Simulation summary

When AgAsSe2 [R-3m] is calculated with HSE06 + SOC, the carrier concentration n = p in the undoped material at 300 K is 1.3e+16 cm^-3, the carrier concentration n = p in the undoped material at 600 K is 2e+18 cm^-3 and the carrier concentration n = p in the undoped material at 900 K is 1.5e+19 cm^-3.

When ordered Cd0.75Zn0.25Te [#215] is calculated with r2SCAN + SOC, the carrier concentration n = p in the undoped material at 600 K is 3.8e+14 cm^-3 and the carrier concentration n = p in the undoped material at 900 K is 2.4e+16 cm^-3.

When AuYTe2 [#38] is calculated with r2SCAN + SOC (remark: The undoped crystal's own electrons and holes change the coefficient by 10 μV/K or more up to 10²¹ per cm³ at 300 K, up to 10²¹ at 600 K and up to 10²¹ at 900 K, and the second set's often at heavier doping and lower temperature too. Those values, of which some even have their sign reversed, hang on the overlap, and on giving electrons and holes the same relaxation time. r2SCAN can close a real gap. HSE06 gives these bands no gap), the carrier concentration n = p in the undoped material at 300 K is 3.4e+21 cm^-3, the carrier concentration n = p in the undoped material at 600 K is 3.4e+21 cm^-3 and the carrier concentration n = p in the undoped material at 900 K is 3.4e+21 cm^-3.

We ran r2SCAN + SOC on Hf2TeS6 [C2/m] (remark: The undoped crystal's own electrons and holes change the coefficient by 10 μV/K or more up to 10¹⁸ per cm³ at 900 K, and the second set's often at heavier doping and lower temperature too. Those values hang on the gap, and on giving electrons and holes the same relaxation time. r2SCAN usually makes a gap too narrow. HSE06 gives these bands a gap of 1.75 eV) and found that its carrier concentration n = p in the undoped material at 900 K is 5.2e+16 cm^-3.